Computed values

FeNi<sub>2</sub>Te<sub>4</sub> (#12), +1% biaxial strain parallel to (100), zero out-of-plane strain by DFT-PBEsol → density of states within about 0.2 eV of the Fermi level 0.814 states/eV per atom, spin polarisation near the Fermi level -16.26 %, largest spin moment on one atom 0.667 μB, energy relative to the unstrained cell 2.398 meV/atom, mean in-plane stress, positive in tension 2.042 GPa
Co<sub>3</sub>CrSb<sub>4</sub> (#164), parallel spin alignment by DFT (LDA) → density of states within about 0.4 eV of the Fermi level 0.712 states/eV per atom, spin polarisation near the Fermi level 3.06 %, largest spin moment on one atom 2.539 μB